Crystal & Space group & Case & Theory & Remark & Result \\
\hline
BaCaSb & P4/nmm & (001) surface, 17.6 Å film & vdW-DF2 & - & surface energy per unit area 0.24 J/m^2 \\
rock-salt YN & Fm-3m & Ru substituting for Y, 6.25% Ru & hybrid DFT (HSE06) & - & total spin magnetic moment of the cell 1 μB; highest spin magnetic moment among all atomic sites 0.795 μB \\
AlIn$_{6}$Sb$_{7}$ & Imm2, orthorhombic & neutral In vacancy defect (site 2 of 3), 28 atoms per supercell, pure elements as reference & TM & doubtful: it includes the strain energy of another functional's geometry & E$_{f}$ 2.35 eV \\
NbRuO$_{4}$ & P$\bar{4}$2$_{1}$m, tetragonal & (100) face, 7.2 Å slab & hybrid DFT (HSE06) & - & surface energy per unit area 1.28 J/m^2 \\
RbGeFBr$_{2}$ & P2$_{1}$/m, monoclinic & neutral Br vacancy defect, simulation box of 40 atoms & DFT-PBEsol & doubtful: the result may have an error that comes from the set-up or the analysis & highest spin magnetic moment among all atomic sites 0.093 μB \\
Sb$_{4}$SeTe$_{5}$ & Cm, monoclinic & neutral Te vacancy defect (site 2 of 5), 30 atoms per supercell, pure elements as reference & SOGGA & doubtful: it includes the strain energy of another functional's geometry & E$_{f}$ 1.64 eV \\
Al$_{2}$Ag$_{2}$La & P4/nmm, tetragonal & (100) face, 6.6 Å slab & PET-MAD-S 1.6 (machine-learned potential) & - & surface energy per unit area 1.23 J/m^2 \\
ScHfRuNi & F-43m & - & r2SCAN+rVV10 & - & electronic DOS in a window of about ±0.4 eV centered on the Fermi energy 0.616 states/eV per atom \\